First-principles data

DD-PBE0 gives one H atom captured in an O vacancy in a-InAlZnO_x (In:Al:Zn = 3:1:2) (remark: a learned potential made the glass; not checked against measurements) a standard deviation over sites of the reaction energy per H for filling the vacancy from H2 gas, charge state 0 empty and +1 filled, Fermi level at the CBM of 0.61 eV and a standard deviation over sites of the reaction energy per H for filling the vacancy from H2 gas, charge state +2 empty and +1 filled, Fermi level at the CBM of 0.52 eV.